Calculated properties

* Ti2PtNiAl2 (P-6m2): r2SCAN ΔH_f -0.73 eV per atom
* MnTaTi (I4mm): r2SCAN ΔH_f -0.07 eV per atom
* Ga2In5PSb6 (Cm), neutral gallium on the indium site (GaIn) (site 1 of 5), 42-atom cell: HSE06 computed energy gap between occupied and unoccupied states 0.079 eV
* As3In4N (P-4m2), silicon-for-nitrogen substitution (SiN), 1 in 4: SevenNet-0+D3(BJ) (machine-learned potential) ΔE_sub -0.06 eV
* CuHO5SeTl (P2_1/m): rVV10 (remark: not the ground state) highest spin moment of any atom 0.637 Bohr magnetons
* Cu4Ge2Se3Te3 (P1): MACE-MPA-0 (machine-learned potential) polycrystalline transverse sound velocity 1.742 km/s, Debye characteristic temperature from elastic data 199.0 K
* IrSbTe (0 0 1) surface (P2_13), 9.6 Å film: PBEsol surface energy γ 1.16 J/m^2
* Ir5Nb2V (Amm2): optB88-vdW (remark: doubtful: it includes the strain energy of another functional's geometry) ΔH_f -0.54 eV per atom
* C2GaZr3 (P6_3/mmc), neutral zirconium on the gallium site (ZrGa), 36-atom cell: PBEsol N(E) within ~0.4 eV of E_F 0.322 states/eV per atom
* La2Pd4Ge3As (P4mm), neutral Pd vacancy (next to 2 As and 2 Ge), 30-atom cell, from the pure elements: BEEF-vdW (remark: doubtful: it includes the strain energy of another functional's geometry) E_form 0.96 eV
* CsRbTe3 (1 1 0) surface (Cmc2_1), 13.7 Å film: r2SCAN electron affinity 2.97 eV
* CdPb2S2Se (I4/mmm): LDA N(E) within ~0.4 eV of E_F 0.156 states/eV per atom